Computed values

We ran scalar-relativistic MP2 on the Co–Ba pair (neutral atoms, isolated) (lowest potential curve found, separated-atom asymptote set to zero) (remark: not checked against measurements) and found that its E_int at R = 0.45 Å is 3051.6 eV, its E_int at R = 0.5 Å is 2173.3 eV, its E_int at R = 0.6 Å is 1180.8 eV, its E_int at R = 0.7 Å is 691.4 eV, its E_int at R = 0.8 Å is 411.7 eV and its E_int at R = 0.9 Å is 243.4 eV.
We ran rev-vdW-DF2 with HSE06 band edges on a Zn interstitial defect in 2H-WS2 (chemical potentials referenced to the elemental phases) (remark: a lower state may be missing; not checked against measurements) and found that its ΔH_f (E_F = E_VBM + E_g/2) is 1.90 eV and its equilibrium charge state for a mid-gap Fermi level is 0.00 e.
We ran PBEsol + transition-state theory with r2SCAN vibrations on Si3 W5 (space group I4/mcm) (0.2 at% W above stoichiometry) (remark: the same calculation in r2SCAN missed its lab check on diffusion in compounds; leaves out a mechanism that could be faster; a lower path may exist) and found that its Arrhenius activation energy of the c-axis mass-transport diffusion coefficient of Si (not the tracer coefficient) at 300 °C is 1.67 eV, its log10 of the mass-transport (non-tracer) diffusion coefficient of Si along the c axis in cm²/s at 100 °C is -26.6, its log10 of the mass-transport (non-tracer) diffusion coefficient of Si along the c axis in cm²/s at 300 °C is -18.7 and its log10 of the mass-transport (non-tracer) diffusion coefficient of Si along the c axis in cm²/s at 400 °C is -16.6.
When a wurtzite GaN(0001) capacitor with short-circuited Cu(111) electrodes (8 cation planes thick, fcc Cu strained to fit the film, abrupt single-domain model, at the interface that the polarization points toward) is calculated with r2SCAN+rVV10 (remark: not checked against measurements), the areal density of contacts between gallium in the film and copper in the electrode is 31.0 per nm², the minimum d(Ga–Cu) across the interface (film Ga, electrode Cu) is 2.45 angstrom and the average Ga(film)–Cu(electrode) contact distance is 2.68 angstrom.
When the reaction Si-O + NH3 → Si-NH2 + H-O of one molecule with one Si-O bond in amorphous SiOCN with 11 at.% H (Si40O40N18C10H14 model) (transition state for one representative 1.62 Å bond, attacked Si coordinated to 3 O and 1 N, leaving O coordinated to 2 Si at 120° to that bond) is calculated with r2SCAN+rVV10 (remark: the glass is a bond-switching model; the attacked bond doesn't fully break), the imaginary frequency (rest of the glass fixed) is 292 1/cm, the d(Si–O) between the attacked and leaving atoms is 1.82 angstrom, the Si–N_mol distance at the attacked Si is 1.78 angstrom, the r(N_mol···H_transferred) is 1.69 angstrom and the O(leaving)–H(transferred) distance is 1.04 angstrom.
We ran PBE0-D3(BJ)//ωB97X-D3(BJ) on the reaction Ru(CO)2(PF3)(g) + e⁻ → Ru(CO)(PF3)⁻(g) + CO(g) (remark: not checked against measurements) and found that its thermodynamic energy threshold E_thr at 0 K is 0.18 eV.
We ran rev-vdW-DF2 on the elementary step c-[SiSiSi]* → SiSiSi* on Ru(10-15) (remark: this method missed its lab check; an adsorbate's atoms are at most weakly bonded to each other) and found that its transition-state energy relative to the adsorbed reactant is 0.97 eV.
When Ba1 O3 Ti1 (space group P4mm) (tetragonal perovskite structure, in shear on (001) along [010], other stresses relaxed) is calculated with GGA-PBEsol (remark: in r2SCAN the structure is unstable, or nearly so, even before it's strained), the shear component of the Cauchy stress at an imposed shear strain of 12.2% is 10.1 GPa, the shear component of the Cauchy stress at an imposed shear strain of 14% is 10.4 GPa, the shear component of the Cauchy stress at an imposed shear strain of 15.8% is 10.1 GPa and the shear component of the Cauchy stress at an imposed shear strain of 17.5% is 9.06 GPa.
We ran RPBE//rev-vdW-DF2 on bond scission in adsorbed HCN yielding CH* + N* on the Si/Ti-terminated (131) plane of the C54 polymorph of TiSi2 (Miller indices for a < b < c) (remark: the surface itself rearranges) and found that its transition-state energy relative to the adsorbed reactant is 0.68 eV.
When the product complex of the gas-phase protolysis Ru(EtCp)(dmpd) + CH3OH → Ru(CH3O)(EtCp) + Hdmpd (singlet; Hdmpd: 2,4-dimethyl-1,3-pentadiene, dmpd: 2,4-dimethylpentadienyl) is calculated with r2SCAN-D4//ωB97X-D3(BJ) (remark: not checked against measurements), the H_rel (298 K, separated reactants as zero) is 20.9 kJ mol⁻¹.
We ran rev-vdW-DF2 on the reaction Ir(C2H4)2(acac)* → Ir(CH3C(O)CC(CH3)O)(C2H4)2* + H* on Ir(111) (acac: acetylacetonate) (remark: this method puts whole depositions too far uphill) and found that its ΔE_rxn (species adsorbed separately) is -0.45 eV.
We ran r2SCAN+rVV10 on an interfacial Si dangling bond (O₂Si back-bonds) at the Si(110)/SiO2 interface (1.4 Å into the amorphous SiO2 from interface 1, total charge 0, reaction: Si• + HF → Si-F + H) (remark: one path at one site in one model; the released atom ends up bonded, not free; not checked against measurements) and found that its initial-state energy relative to the isolated neutral dangling bond and gas-phase HF is -0.33 eV, its relative energy of the final state (zero: separated neutral dangling bond and HF gas molecule) is -1.50 eV and its ΔE of reaction, isolated reactants to isolated products is -0.77 eV.
When P-for-S substitution in a suspended 2H Janus MoSSe monolayer is calculated with dielectric-dependent range-separated hybrid r2SCAN (remark: a charge is only barely stable), the thermodynamically stable charge state with the Fermi level at mid-gap is -1 e, the highest thermodynamically stable charge state is 1 e and the lowest stable charge state is -1 e.
When the reaction Al-O + NH3 → Al-NH2 + H-O of one molecule with one Al-O bond in HfAl2O5 in the amorphous state (attack on the Al of an AlO4 unit at one 1.8 Å bond chosen for a low saddle point, leaving O shared by 3 Al at 120° and 131° to that bond) is calculated with r2SCAN on r2SCAN+rVV10 geometries (remark: not checked against measurements; a learned potential made the glass; other bonds change too; the search is unsure in glasses with a metal; includes a lasting rearrangement of the glass), the ΔE(free molecule + empty glass → pre-reaction complex) is 0.57 eV.
We ran rev-vdW-DF2 on the bond-breaking step that turns adsorbed CH3C(CH)OH into adsorbed CH3C(CH)O plus hydrogen adatom on Ni/Si-terminated NiSi(111) (remark: this method missed its lab check) and found that its transition-state energy relative to the adsorbed reactant is 0.60 eV.
When an O atom (bonded to 1 Ga and 2 Zn; 3.87 Å from the defect) at interstitial H (charge -1; as H on metal; nearest metals Ga at 1.8 Å, In at 1.8 Å, Zn at 2.5 Å, In at 2.8 Å and Ga at 2.8 Å) in amorphous mixed oxide of indium, gallium and zinc in the atomic proportions 4:2:3 is calculated with HSE06 on r2SCAN geometries (remark: such values missed their lab check; a learned potential made the glass; usually not the lowest form at this charge), the ¹⁷O quadrupolar coupling constant C_Q is 4.94 MHz.